compound	space group	theory	calculated optical gap by G0W0 and the Bethe-Salpeter equation [eV]	energy of the lowest direct exciton by G0W0 and the Bethe-Salpeter equation [eV]	calculated binding energy of the exciton that the optical gap counts [eV]
monazite-type anhydrous calcium sulfate	-	G0W0 with the Bethe-Salpeter equation (from r2SCAN)	8.87	8.87	0.89
LiAlS2	Pmc21	G0W0 with the Bethe-Salpeter equation (from r2SCAN)	5.11	5.13	0.33